Simulation summary

## Cu4GeSe6Si (Cm)
revTPSS results
remark: doubtful: it includes the strain energy of another functional's geometry
ΔH_f: -0.2 eV atom⁻¹

## Ba2GaNbO6 (I4/mmm), lattice fixed to that of Sr2GaNbO6
DFT (r2SCAN) results
lowest optical phonon frequency at Γ (imaginary shown as negative): 145.7 1/cm

## InGaSb2 (I-42d)
DFT-PBEsol results
C44: 32.25 GPa
highest Γ-point phonon frequency of the simulation cell: 211.1 1/cm
VRH Poisson's ratio: 0.273
calculated Vickers hardness (empirical relation): 3.788 GPa
v_L (polycrystal): 3.769 km/s
isotropic aggregate V_S: 2.106 km/s

## Hf3TiIr4 (Imm2), -1.5% biaxial strain in the (100) plane, other dimensions held
DFT-PBEsol results
lowest optical phonon frequency at Γ (imaginary shown as negative): 73.96 1/cm

## Ag2Au3 (C2/m), +2.4% equibiaxial strain in (001), other strain components zero
r2SCAN+rVV10 results
N(E) within ~0.2 eV of E_F: 0.255 states/eV per atom
E(ε) − E(0): 17.01 meV atom⁻¹
half-trace of the in-plane stress tensor (compression negative): 6.177 GPa

## H2KPtRb (R3m)
DFT (LDA) results
lowest optical phonon frequency at Γ (imaginary shown as negative): 77.39 1/cm
average ε_∞: 3.540
mean long-wavelength refractive index: 1.881
optical anisotropy Δn (n_e − n_o): -0.069

## AgAu3Ta6 (Amm2)
DFT (r2SCAN) results
N(E) within ~0.2 eV of E_F: 0.576 states/eV per atom

## AlCaLi (P-62m)
rSCAN results
remark: doubtful: it includes the strain energy of another functional's geometry
ΔH_f: -0.1 eV atom⁻¹

## CoIrSi2 (Pmn2_1)
DFT-PBEsol results
ΔH_f: -0.7 eV atom⁻¹

## MgS2Zn (Cm)
DFT-PBEsol results
volume: 21 Å^3/atom

## AgHSe (Aem2)
optB88-vdW results
remark: without LO-TO splitting
highest-frequency Γ mode without LO–TO splitting: 2242 1/cm

## Mg2Cd3ZnSe6 (C222)
DFT-PBEsol results
volume: 26 Å^3/atom